First-principles data

r2SCAN run on Pt2Sn3 (P6_3/mmc), Sn 3d photoelectron line, reference: white tin, in space group 141 finished: XPS binding energy referenced to EF = 485.27 eV, shift in binding energy = 0.37 eV, initial-state BE shift = 0.18 eV, screening contribution to ΔEB = 0.19 eV
r2SCAN and r2SCAN+rVV10 run on Cd3Se2S (Cc) finished: highest polar longitudinal optical phonon frequency = 287 cm^-1